With r2SCAN meta-GGA, we obtain for Hf2TaNbSi2 (Pma2) (2 + 2 superlattice) a density of states N(E) averaged over approximately EF ± 0.4 eV of 0.498 states/eV per atom. Calculations on Li2TaNbO4 (P-6m2) (1 + 1 superlattice) with DFT (PBEsol) yield a cell volume per atom of 9.4 Å³ per atom. Calculations on Ir2Co3Ni3 (Pmm2, #25) (1 + 1 superlattice) with HSE06 hybrid DFT yield a density of states N(E) averaged over approximately EF ± 0.4 eV of 0.356 states/eV per atom, a near-EF spin polarization of -7.28 % and a highest spin magnetic moment among all atomic sites of 2.252 Bohr magnetons. With MACE-MPA-0 (machine-learned potential), we obtain for Pt4CuAl3 (Pmmm, #47) a bulk elastic modulus of 207 GPa.